First-principles data

[DFT-PBEsol] monoclinic C3Hf2Nb2 (C2/m, monoclinic): ΔHf = -0.8 eV/atom
[DFT (LDA)] tetragonal Ba4In3MgSr8 (I4mm, tetragonal) (remark: doubtful: it includes the strain energy of another functional's geometry): ΔHf = -0.1 eV/atom